Computed values

compound & space group & case & functional & remark & shortest Cu–F bond length, q = +1 [Å] & off-center displacement of Cu (charge state +1) [Å] & shortest Cu–F bond length, q = -1 [Å] & off-center displacement of Cu (charge state -1) [Å] \\
\hline
rutile MgF2 & P4_2/mnm, no. 136 & substitutional Cu on the Mg site & hybrid DFT (HSE06) & this charge state isn't settled & 1.89 & 0.00 & 2.10 & 0.01 \\